First-principles data

The reaction AsH2* + H* → AsH* + H2(g) (elimination from an adsorbed fragment; the group's H leaves with the other site's H) at two bonded surface atoms (Ge-AsH2 and Ge-H) on otherwise H-covered Si(110) (1.25 nm² cell) was studied in transition-state theory on RPBE//r2SCAN+rVV10 (remark: not checked against measurements), where its log10 of the rate constant of crossing the barrier in s⁻¹ (400 °C) equals 2.3, its log10 of the rate constant of crossing the barrier in s⁻¹ (600 °C) equals 5.0, its log10 of the rate constant of crossing the barrier in s⁻¹ (800 °C) equals 6.7 and its log10 of the rate constant of crossing the barrier in s⁻¹ (1000 °C) equals 7.9.
Within transition-state theory on rev-vdW-DF2//r2SCAN+rVV10, the etch step (*Ge)2(*GeH)Ge(OH) + HCl(g) → (*Ge)2GeCl(OH) + *GeH2 (HCl breaking the Ge-Ge dimer bond) on Ge(100)-(2×1) saturated with coadsorbed OH and H (one of each per dimer, OH in a same-side arrangement along the row) (at the Ge initially bonded to O at 1.80 Å and to Ge at 2.44, 2.45 and 2.51 Å, breaking its 2.51 Å bond, 1.28 nm² cell) (remark: r2SCAN+rVV10 missed its lab check on barriers; a higher saddle may lie on the way; a lower path may exist; a proton is already shared or passed in the adsorbed state) is found to have a log10 of the rate constant of crossing the barrier in s⁻¹ (from the adsorbed state, 25 °C) of -11.0, a log10 of the rate constant of crossing the barrier in s⁻¹ (from the adsorbed state, 250 °C) of -0.5 and a log10 of the rate constant of crossing the barrier in s⁻¹ (from the adsorbed state, 600 °C) of 5.2.
Within transition-state theory on HSE06-D3(BJ)//r2SCAN+rVV10, the ligand transfer F* + AlCl2(CH3) → Cl* + AlFCl(CH3), which hands Cl to a top Zr atom (originally bonded to 5 F and 3 O) on fluorinated monoclinic ZrO2(-111), with 18.0 F per nm² (1.33 nm² cell) (remark: r2SCAN+rVV10 missed its lab check on barriers; a higher saddle may lie on the way; the barrier may be largely the molecule's release from another site; the products lie above the transition state; the starting site has a lower form; the surface is metastable, as it has a lower form) is found to have a log10 of the rate constant of crossing the barrier in s⁻¹ (from the adsorbed state, 150 °C) of 5.5, a log10 of the rate constant of crossing the barrier in s⁻¹ (from the adsorbed state, 250 °C) of 6.8 and a log10 of the rate constant of crossing the barrier in s⁻¹ (from the adsorbed state, 350 °C) of 7.7.
The reaction O-H* + ZnEt2 → O-ZnEt* + C2H6 (first ligand exchange) on 4H-SiC(0001) with one OH group on each top-layer Si (calculated in a cell of 0.98 square nanometers) was studied in transition-state theory on HSE06-D3(BJ)//r2SCAN+rVV10 with a ωB97M-V cluster correction (remark: r2SCAN+rVV10 missed its lab check on barriers; on the hexagonally stacked one of this polytype's two terraces), where its log10 of the rate constant of crossing the barrier in s⁻¹ (from the adsorbed state, 100 °C) equals 4.9, its log10 of the rate constant of crossing the barrier in s⁻¹ (from the adsorbed state, 200 °C) equals 6.4, its log10 of the rate constant of crossing the barrier in s⁻¹ (from the adsorbed state, 300 °C) equals 7.4 and its log10 of the rate constant of crossing the barrier in s⁻¹ (from the adsorbed state, 400 °C) equals 8.1.
Within transition-state theory on r2SCAN+rVV10, the reaction N-AlMe(OiPr)* + NH2 → N-Al(OiPr)(CH2)* + NH3 (hydrogen abstraction by a radical; following N-H* + AlMe2(OiPr) → N-AlMe(OiPr)* + CH4; the grafted Al is bonded to one N and one NH2 of the surface) on NH2/H-terminated AlN(10-10) (one NH2 per surface Al, one H per surface N) (calculated in a cell of 0.93 square nanometers) (remark: not checked against measurements) is found to have a log10 of the rate constant of crossing the barrier in s⁻¹ (from the adsorbed state, 100 °C) of 9.8.
The etch step (*O)2SiCl2 + HCl(g) + H2O(g) → (*O)SiCl3 + *OH + H2O(g) (HCl breaking the Si-O back bond, with H2O as the proton's relay; once the site has reacted with 1 HCl) on α-cristobalite SiO2(101) with a surface Cl concentration of 4.9 × 10¹⁴ atoms/cm² (computational cell spanning 1.63 nm² in the surface plane) was studied in transition-state theory on HSE06-D3(BJ)//r2SCAN+rVV10 (remark: r2SCAN+rVV10 missed its lab check on barriers), where its log10 of the rate constant of crossing the barrier in s⁻¹ (from the adsorbed state, 25 °C) equals -18.0, its log10 of the rate constant of crossing the barrier in s⁻¹ (from the adsorbed state, 250 °C) equals -6.3 and its log10 of the rate constant of crossing the barrier in s⁻¹ (from the adsorbed state, 600 °C) equals -0.1.
Within transition-state theory on HSE06-D3(BJ)//r2SCAN+rVV10 with a ωB97M-V cluster correction, the reaction N-H* + SiMe2Cl2 → N-SiMe2Cl* + HCl (first ligand exchange) on β-Si3N4(0001) with respective NH2 and NH surface densities of 6.0 and 6.0 nm⁻² (calculated in a cell of 1.50 square nanometers) (remark: r2SCAN+rVV10 missed its lab check on barriers) is found to have a log10 of the rate constant of crossing the barrier in s⁻¹ (from the adsorbed state, 300 °C) of 5.5 and a log10 of the rate constant of crossing the barrier in s⁻¹ (from the adsorbed state, 400 °C) of 6.4.
Within transition-state theory on r2SCAN+rVV10, the reaction ZnEt2 → ZnEt* + Et* (dissociative adsorption) on clean InP(110) (cell cross-section 1.47 nm² parallel to the surface) (remark: this method missed its lab check on barriers) is found to have a log10 of the rate constant of crossing the barrier in s⁻¹ (from the adsorbed state, 100 °C) of 8.1, a log10 of the rate constant of crossing the barrier in s⁻¹ (from the adsorbed state, 200 °C) of 9.0, a log10 of the rate constant of crossing the barrier in s⁻¹ (from the adsorbed state, 300 °C) of 9.5 and a log10 of the rate constant of crossing the barrier in s⁻¹ (from the adsorbed state, 400 °C) of 9.9.
The etch step *Al + *OH + HCl(g) → *Al-Cl + H2O(g) (HCl turning OH into H2O) on hydroxylated α-Al2O3(0001) (5.1 nm⁻² terminal OH, 5.1 nm⁻² bridging OH) (computational cell spanning 1.37 nm² in the surface plane) was studied in transition-state theory on HSE06-D3(BJ)//r2SCAN+rVV10 (remark: not checked against measurements; a barrierless path may exist; a higher saddle may lie on the way; the products lie above the transition state; the saddle covers only a later part of the step), where its log10 of the rate constant of crossing the barrier in s⁻¹ (from the start of the path, 25 °C) equals 11.0, its log10 of the rate constant of crossing the barrier in s⁻¹ (from the start of the path, 250 °C) equals 11.6 and its log10 of the rate constant of crossing the barrier in s⁻¹ (from the start of the path, 600 °C) equals 11.9.
Within transition-state theory on r2SCAN+rVV10, the reaction O-Sn(OMe)3* + H2O → O-Sn(OH)(OMe)2* + MeOH (co-reactant's ligand exchange; following O-H* + Sn(OMe)4 → O-Sn(OMe)3* + MeOH; the grafted Sn is bonded to one O and one OH of the surface) on hydroxylated wurtzite ZnO(0001), OH_br density = 5.6 nm⁻² (br = bridging) (cell cross-section 1.08 nm² parallel to the surface) (remark: this method missed its lab check on barriers; a higher saddle may lie on the way; the barrier may be largely the molecule's release from another site; the polar slab has an unscreened field; the products lie above the transition state) is found to have a log10 of the rate constant of crossing the barrier in s⁻¹ (from the adsorbed state, 100 °C) of 2.9, a log10 of the rate constant of crossing the barrier in s⁻¹ (from the adsorbed state, 200 °C) of 5.2, a log10 of the rate constant of crossing the barrier in s⁻¹ (from the adsorbed state, 300 °C) of 6.8 and a log10 of the rate constant of crossing the barrier in s⁻¹ (from the adsorbed state, 400 °C) of 7.9.
The reaction H* + H* → H2(g) (recombinative desorption) at two neighbouring top atoms (In-H and In-H) on InN(0001) with adsorbed H (θ_H = 0.75 ML, cell area 1.30 nm²) was studied in transition-state theory on r2SCAN+rVV10 (remark: this method missed its lab check on barriers), where its log10 of the rate constant of crossing the barrier in s⁻¹ (400 °C) equals 4.1, its log10 of the rate constant of crossing the barrier in s⁻¹ (550 °C) equals 5.7 and its log10 of the rate constant of crossing the barrier in s⁻¹ (700 °C) equals 6.9.
The reaction O-H* + Zr(NEtMe)4 → O-Zr(NEtMe)3* + HNEtMe (first ligand exchange) on hydroxyl-terminated hexagonal La2O3(0001) with a surface OH density of 10.0 nm⁻² (cell cross-section 1.20 nm² parallel to the surface) was studied in transition-state theory on HSE06-D3(BJ)//r2SCAN+rVV10 (remark: r2SCAN+rVV10 missed its lab check on barriers; crowded by its periodic images), where its log10 of the rate constant of crossing the barrier in s⁻¹ (from the adsorbed state, 100 °C) equals 11.3, its log10 of the rate constant of crossing the barrier in s⁻¹ (from the adsorbed state, 200 °C) equals 11.6, its log10 of the rate constant of crossing the barrier in s⁻¹ (from the adsorbed state, 300 °C) equals 11.8 and its log10 of the rate constant of crossing the barrier in s⁻¹ (from the adsorbed state, 400 °C) equals 11.9.
The reaction Ga(C2H5)3(g) → Ga(C2H5)2* + C2H5* (dissociative adsorption; Ga(C2H5)2 goes to the Si rest atom and C2H5 to the Si adatom) at an adatom and the nearest rest atom (bare Si and bare Si) on clean Si(111)-2×2 with adatoms (1.54 nm² cell) was studied in transition-state theory on HSE06-D3(BJ)//r2SCAN+rVV10 (remark: r2SCAN+rVV10 missed its lab check on barriers), where its log10 of the rate constant of crossing the barrier in s⁻¹ (from the adsorbed state, 400 °C) equals 11.1, its log10 of the rate constant of crossing the barrier in s⁻¹ (from the adsorbed state, 600 °C) equals 11.5, its log10 of the rate constant of crossing the barrier in s⁻¹ (from the adsorbed state, 800 °C) equals 11.7 and its log10 of the rate constant of crossing the barrier in s⁻¹ (from the adsorbed state, 1000 °C) equals 11.9.
The reaction O-H* + InMe2(dmp) → O-InMe(dmp)* + CH4 (first ligand exchange; dmp = 3-dimethylaminopropyl) on hydroxylated rutile SnO2(110), with 4.7 terminal OH and 4.7 bridging OH per nm² (1.29 nm² cell) was studied in transition-state theory on HSE06-D3(BJ)//r2SCAN+rVV10 (remark: r2SCAN+rVV10 missed its lab check on barriers; a barrierless path may exist; a higher saddle may lie on the way; other bonds change too; sensitive to the slab's thickness), where its log10 of the rate constant of crossing the barrier in s⁻¹ (from the adsorbed state, 100 °C) equals 9.6, its log10 of the rate constant of crossing the barrier in s⁻¹ (from the adsorbed state, 200 °C) equals 10.2, its log10 of the rate constant of crossing the barrier in s⁻¹ (from the adsorbed state, 300 °C) equals 10.5 and its log10 of the rate constant of crossing the barrier in s⁻¹ (from the adsorbed state, 400 °C) equals 10.8.
Within transition-state theory on RPBE//r2SCAN+rVV10, the reaction H* + H* → H2(g) (recombinative desorption) at neighbouring atoms of two dimers in one row (Si-H and Si-H) on H-covered Si0.25Ge0.75(001)-2×1, strained to the lattice of Si (−3.0%) (calculated in a cell of 2.36 square nanometers) (remark: r2SCAN+rVV10 missed its lab check on barriers; its electronic state is in doubt; one random arrangement of the alloy) is found to have a log10 of the rate constant of crossing the barrier in s⁻¹ (300 °C) of -4.5, a log10 of the rate constant of crossing the barrier in s⁻¹ (400 °C) of -1.6 and a log10 of the rate constant of crossing the barrier in s⁻¹ (500 °C) of 0.5.